Calculations on a Ga atom (bonded to 4 O; to 5 O without the defect; 3.43 Å from the defect) at an O vacancy holding one H (charge -1; as H on metal; the missing O was bonded to 1 In and 2 Ga; nearest metals In at 1.8 Å, Ga at 2.0 Å, Ga at 2.2 Å, Ga at 3.3 Å and Ga at 3.5 Å) in amorphous In-Ga mixed oxide with a molar In-to-Ga ratio of 1:5 with LAK on r2SCAN geometries (remark: such values missed their lab check; a learned potential made the glass; metals trap two of the electrons, and in HSE06 such forms are almost never as stable as charge +1; the sign means little, as η is near 1) yield a C_Q (e²qQ/h) of ⁷¹Ga of 14.5 MHz. Calculations on a Ga atom (bonded to 4 O; 2.72 Å from the defect) at an O vacancy holding two H (charge +2; as one H on metal and a hydroxyl; the missing O was bonded to 3 Ga; nearest metals Ga at 1.9 Å, Ga at 2.3 Å, Ga at 2.5 Å, Ga at 2.7 Å and Ga at 2.9 Å) in Ga2O3 in the amorphous state with LAK on r2SCAN geometries (remark: such values missed their lab check; a learned potential made the glass) yield a C_Q (e²qQ/h) of ⁷¹Ga of 8.9 MHz. With r2SCAN meta-GGA, we obtain for a Ga atom (bonded to 6 O at 1.94 to 2.08 Å) in amorphous In-Ga mixed oxide with a molar In-to-Ga ratio of 1:2 (pristine structure from quench run 3) (remark: such values missed their lab check; a learned potential made the glass) a C_Q (e²qQ/h) of ⁷¹Ga of 8.7 MHz and a quadrupolar asymmetry parameter ηQ of 0.17. Calculations on a Ga atom (bonded to 4 O; 2.57 Å from the defect) at interstitial H (charge -1; as a hydroxyl; nearest metals Zn at 2.4 Å, Ga at 2.5 Å, Zn at 2.6 Å, Ga at 2.6 Å and In at 3.1 Å) in amorphous In-Ga-Zn-O (In:Ga:Zn = 1:4:1) with HSE06 on r2SCAN geometries (remark: such values missed their lab check; a learned potential made the glass; metals trap two of the electrons, and in HSE06 such forms are almost never as stable as charge +1; includes a lasting rearrangement of the glass; the sign means little, as η is near 1) yield a C_Q (e²qQ/h) of ⁷¹Ga of 17.1 MHz. Calculations on a Ga atom (bonded to 4 O; 3.34 Å from the defect) at two interstitial H from a split H2 (charge 0; as one H on metal and a hydroxyl; the metals nearest to either H are Zn at 1.7 Å, Zn at 1.7 Å, Zn at 2.3 Å, Ga at 2.4 Å and Ga at 2.6 Å) in amorphous InGaZnO4 of low density (5.53 g/cm³) with HSE06 on r2SCAN geometries (remark: such values missed their lab check; a learned potential made the glass) yield a C_Q (e²qQ/h) of ⁷¹Ga of 17.2 MHz. Calculations on a Ga atom (bonded to 4 O; 3.71 Å from the defect) at an O vacancy (charge 0; the missing O was bonded to 2 Ga and 1 Zn; nearest metals Ga at 1.5 Å, Ga at 1.6 Å, Zn at 1.9 Å, Ga at 3.5 Å and Zn at 3.5 Å) in amorphous In-Ga-Zn-O (In:Ga:Zn = 1:3:2) with r2SCAN meta-GGA (remark: such values missed their lab check; a learned potential made the glass) yield a C_Q (e²qQ/h) of ⁷¹Ga of -18.9 MHz and a quadrupolar asymmetry parameter ηQ of 0.21. Calculations on a Ga atom (bonded to 4 O; 3.68 Å from the defect) at interstitial H (charge -1; as a hydroxyl; nearest metals Ga at 2.7 Å, Ga at 2.7 Å, In at 2.8 Å, In at 2.8 Å and Ga at 3.2 Å) in amorphous In-Ga mixed oxide with a molar In-to-Ga ratio of 3:1 with HSE06 on r2SCAN geometries (remark: such values missed their lab check; a learned potential made the glass; metals trap two of the electrons, and in HSE06 such forms are almost never as stable as charge +1; includes a lasting rearrangement of the glass) yield a C_Q (e²qQ/h) of ⁷¹Ga of 24.8 MHz. With r2SCAN meta-GGA, we obtain for a Ga atom (bonded to 4 O at 1.81 to 1.92 Å) in amorphous Ga-Zn mixed oxide with a molar Ga-to-Zn ratio of 1:2 (pristine structure from quench run 7) (remark: such values missed their lab check; a learned potential made the glass) a C_Q (e²qQ/h) of ⁷¹Ga of -17.7 MHz and a quadrupolar asymmetry parameter ηQ of 0.53. Calculations on a Ga atom (bonded to 5 O at 1.91 to 2.03 Å) in amorphous In-Ga mixed oxide with a molar In-to-Ga ratio of 1:1 (pristine structure from quench run 8) with r2SCAN meta-GGA (remark: such values missed their lab check; a learned potential made the glass) yield a C_Q (e²qQ/h) of ⁷¹Ga of 24.0 MHz and a quadrupolar asymmetry parameter ηQ of 0.47. Calculations on a Ga atom (bonded to 4 O at 1.80 to 1.91 Å) (the lower in coupling of 2 such) in amorphous In-Ga-Zn-O (In:Ga:Zn = 2:3:1) (pristine structure from quench run 4) with r2SCAN meta-GGA (remark: such values missed their lab check; a learned potential made the glass) yield a C_Q (e²qQ/h) of ⁷¹Ga of -16.6 MHz and a quadrupolar asymmetry parameter ηQ of 0.81. With LAK on r2SCAN geometries, we obtain for a Ga atom (bonded to 4 O; 2.96 Å from the defect) at interstitial H (charge +1; as a hydroxyl; nearest metals Zn at 2.3 Å, Ga at 2.4 Å, In at 2.6 Å, Ga at 3.0 Å and In at 3.0 Å) in amorphous In-Ga-Zn-O (In:Ga:Zn = 3:2:1) (remark: such values missed their lab check; a learned potential made the glass) a C_Q (e²qQ/h) of ⁷¹Ga of 12.4 MHz. With HSE06 on r2SCAN geometries, we obtain for a Ga atom (bonded to 4 O at 1.82 to 1.89 Å) (the higher in coupling of 2 such) in amorphous In-Ga-Zn-O (In:Ga:Zn = 3:1:1) (pristine structure from quench run 8) (remark: such values missed their lab check; a learned potential made the glass) a C_Q (e²qQ/h) of ⁷¹Ga of 15.2 MHz. Calculations on a Ga atom (bonded to 4 O; 3.91 Å from the defect) at an O vacancy holding two H (charge +2; as one H on metal and a hydroxyl; the missing O was bonded to 1 In and 2 Ga; nearest metals Ga at 1.8 Å, Ga at 2.0 Å, In at 2.6 Å, In at 3.3 Å and In at 3.3 Å) in amorphous In-Ga mixed oxide with a molar In-to-Ga ratio of 2:1 with LAK on r2SCAN geometries (remark: such values missed their lab check; a learned potential made the glass; includes a lasting rearrangement of the glass) yield a C_Q (e²qQ/h) of ⁷¹Ga of 21.2 MHz. Calculations on a Ga atom (bonded to 4 O; 3.98 Å from the defect) at interstitial H (charge +1; as a hydroxyl; nearest metals Zn at 2.4 Å, Zn at 2.6 Å, Zn at 2.8 Å, Ga at 2.9 Å and In at 3.0 Å) in amorphous In-Ga-Zn-O (In:Ga:Zn = 1:1:2) with LAK on r2SCAN geometries (remark: such values missed their lab check; a learned potential made the glass; includes a lasting rearrangement of the glass) yield a C_Q (e²qQ/h) of ⁷¹Ga of 11.6 MHz. Calculations on a Ga atom (bonded to 4 O; to 5 O without the defect; 2.43 Å from the defect) at an O vacancy (charge 0; the missing O was bonded to 2 Ga and 1 Zn; nearest metals Ga at 1.3 Å, Zn at 1.8 Å, Ga at 2.4 Å, Ga at 2.9 Å and Zn at 3.5 Å) in amorphous Ga-Zn oxide (Ga:Zn = 5:1) with HSE06 on r2SCAN geometries (remark: such values missed their lab check; a learned potential made the glass; the sign means little, as η is near 1) yield a C_Q (e²qQ/h) of ⁷¹Ga of -17.3 MHz. With r2SCAN meta-GGA, we obtain for a Ga atom (with a share of the trapped electrons; neighbours O at 1.85, 1.85 and 1.89 Å; nearest metal Ga at 2.38 Å; 4.75 Å from the defect) at interstitial H (charge -1; as a hydroxyl; nearest metals Ga at 2.4 Å, Zn at 2.5 Å, Ga at 2.7 Å, Zn at 2.8 Å and Ga at 2.9 Å) in amorphous Ga-Zn mixed oxide with a molar Ga-to-Zn ratio of 2:1 (remark: such values missed their lab check; a learned potential made the glass; metals trap two of the electrons; includes a lasting rearrangement of the glass) a C_Q (e²qQ/h) of ⁷¹Ga of 16.0 MHz and a quadrupolar asymmetry parameter ηQ of 0.65.